DFT results

Q: What does PBE0-D3(BJ)//ωB97X-D3(BJ) give for dissociative electron ionisation of an isolated FCO molecule into CO⁺, atomic fluorine and 2 outgoing electrons (remark: not checked against measurements)?
A: The thermodynamic threshold energy at 0 K is 15.78 eV.

Q: What does r²SCAN-D4//ωB97X-D3(BJ) give for the gas-phase dissociative ionization e⁻ + GaMe2(SiCl3) → GaMe2 + SiCl3⁺ + 2 e⁻ (remark: not checked against measurements)?
A: The thermodynamic threshold energy at 0 K is 10.88 eV.

Task: estimate the r²SCAN-D4//ωB97X-D3(BJ) result for the gas-phase ion-pair formation e⁻ + SiH2(NSi2H6) → SiH2⁻ + NSi2H6⁺ (rearranged) + e⁻ (remark: not checked against measurements).
Answer: thermodynamic threshold energy at 0 K 8.47 eV

Q: What does CCSD(T)//ωB97X-D3(BJ) give for OH⁻ formation from In(OH)<sub>3</sub> by gas-phase DEA with loss of neutral In(OH)<sub>2</sub> (remark: not checked against measurements)?
A: The thermodynamic threshold energy at 0 K is 1.83 eV.

Q: What does PBE0-D3(BJ)//ωB97X-D3(BJ) give for the gas-phase dissociative ionization e⁻ + CClBr → CBr⁺ + Cl + 2 e⁻?
A: The thermodynamic threshold energy at 0 K is 12.34 eV.

Q: What does CCSD(T)//ωB97X-D3(BJ) give for dissociative electron capture by gaseous SnCl<sub>2</sub>I<sub>2</sub> to give SnCl<sub>2</sub>I⁻ and atomic iodine (remark: not checked against measurements)?
A: The thermodynamic threshold energy at 0 K is -1.68 eV.

Q: What does ωB97M-V//ωB97X-D3(BJ) give for the gas-phase dissociative ionization e⁻ + TiF4(NMe3) → TiF3(NMe3)⁺ + F + 2 e⁻ (remark: not checked against measurements)?
A: The thermodynamic threshold energy at 0 K is 12.07 eV.

Task: estimate the B2GP-PLYP-D3(BJ)//ωB97X-D3(BJ) result for the gas-phase dissociative electron attachment e⁻ + IrMeCl2 → IrCl2 + CH3⁻ (remark: not checked against measurements).
Answer: thermodynamic threshold energy at 0 K 2.43 eV

Q: What does B2GP-PLYP-D3(BJ)//ωB97X-D3(BJ) give for the gas-phase dissociative electron attachment e⁻ + In(OMe)3 → In(OMe)2 + OCH3⁻ (remark: not checked against measurements)?
A: The thermodynamic threshold energy at 0 K is 1.33 eV.

Q: What does ωB97M-V//ωB97X-D3(BJ) give for Cl⁻ production by DEA to gas-phase CrOCl with CrO as the neutral fragment (remark: not checked against measurements)?
A: The thermodynamic threshold energy at 0 K is 0.76 eV.

Task: estimate the PBE0-D3(BJ)//ωB97X-D3(BJ) result for the gas-phase dissociative electron attachment e⁻ + Ir(CO)2 → Ir(CO)⁻ + CO (remark: not checked against measurements; includes a large, rough spin-orbit shift).
Answer: thermodynamic threshold energy at 0 K 1.00 eV

Task: estimate the r²SCAN-D4//ωB97X-D3(BJ) result for the VCl<sub>2</sub>(SH) + Cl⁺ + 2e⁻ channel in the electron ionization of gas-phase VCl<sub>3</sub>(SH) (remark: not checked against measurements).
Answer: thermodynamic threshold energy at 0 K 16.61 eV